Ga2AlBSb4 in #111 was studied in r2SCAN (remark: without LO-TO splitting), where its highest phonon wavenumber at q = 0 (without LO–TO splitting) equals 470 cm-1. Within SevenNet-l3i5 (machine-learned potential), SnTaNbO6 in #8 (+1% biaxial strain in the (001) plane, other dimensions held) is found to have a lowest optical-branch frequency at the BZ center (negative for an imaginary mode) of -81.88 cm-1. Within HSE06, BaCaCu4Si4N2 in #65 is found to have a ΔHf of -0.41 eV per atom. Within DSH, BeZnTe2 in #115 (+1.5% uniaxial strain along [001], other dimensions held) is found to have a calculated band gap of 2.78 eV. Within PBEsol, Cd2SnSiAs4 in #121 (+2.4% uniaxial strain along [100]) is found to have a N(E) within ~0.2 eV of EF of 0.106 states/eV per atom, an energy difference ΔE with respect to the unstrained lattice of 2.027 meV atom⁻¹ and a stress along the uniaxial loading direction (positive for tension) of 1.081 GPa. Within LDA, BeHgGeTe4 in I-4 (remark: doubtful: the gap is so narrow that the bands may be inverted) is found to have a me* of 0.24 m_0. Within MACE-MPA-0 (machine-learned potential), CaRhMnSi2 in #119 is found to have a V/N of 16.8 Å^3/atom. Ti2YS in R3m was studied in SevenNet-l3i5 (machine-learned potential), where its bulk modulus B equals 66 GPa. Within r2SCAN, Li3PTeSe3 in #8 is found to have a lowest optical-branch frequency at the BZ center (negative for an imaginary mode) of 47.48 cm-1. InAlAsSb in Pmm2 (+2.4% uniaxial strain along [010], other dimensions held) was studied in MACE-MPA-0 (machine-learned potential) (remark: without LO-TO splitting), where its highest phonon wavenumber at q = 0 (without LO–TO splitting) equals 303 cm-1. Within LDA, bronze-phase TiO2 (+0.5% uniaxial strain along [001]) is found to have an energy difference ΔE with respect to the unstrained lattice of 0.194 meV atom⁻¹ and a stress along the uniaxial loading direction (positive for tension) of 1.091 GPa. Within PET-OMAD-S (machine-learned potential), post-perovskite CaPtO3 is found to have a GH of 72.82 GPa, a VRH Young's modulus of 189.4 GPa, a Poisson's ratio νH in the Hill approximation of 0.300, a vL (polycrystal) of 5.536 km s⁻¹, a polycrystalline transverse sound velocity of 2.957 km s⁻¹ and a θD from elastic constants of 438.3 K. PtPd2 in P-3m1 was studied in SCAN, where its N(E) within ~0.2 eV of EF equals 1.805 states/eV per atom and its average Fermi velocity equals 3.190 10⁵ m/s. WMo3Se4Te4 in #156 (+2.25% shear strain between [1-100] and [11-20]) was studied in SevenNet-l3i5+D3(BJ) (machine-learned potential), where its lowest optical-branch frequency at the BZ center (negative for an imaginary mode) equals 10.06 cm-1. Within PBEsol, BaPtWO6 in P312 is found to have a V/N of 15.1 Å^3/atom. Within r2SCAN, TiIrRuGe in #119 is found to have a lowest optical-branch frequency at the BZ center (negative for an imaginary mode) of 106.6 cm-1.